First-principles data

DFT-r2SCAN run on interstitial Co atom in densified a-SiO₂, charge state 0, averaged over cells (remark: the glass is a bond-switching model; an electronic state is unsure) finished: Bader charge of Co (at the transition state of migration) = 0.34 e, net spin moment (at the transition state of migration) = 3 μB, distance from Co to its nearest atom (at the transition state of migration) = 2.12 Å, strain energy of the glass (at the transition state of migration) = 0.77 eV
r2SCAN on r2SCAN+rVV10 geometries run on bare Co(0001), surface Co atom (bonded to H and 9 Co, and to N of the adsorbate; 0.2 Å above the adsorbate-free surface's top heavy atom) beside the adsorbed product of the step NH3 → NH2* + H* (NH3 dissociates at a bond to H), coverage 1.19 per nm² (remark: the product may have lower forms) finished: Bader charge of Co (ground state) = 0.27 e, Bader charge of Co (with the core hole, counting its charge) = 0.12 e, local spin moment of Co (ground state) = 1.81 μB, local spin moment of Co (with the core hole) = 0.49 μB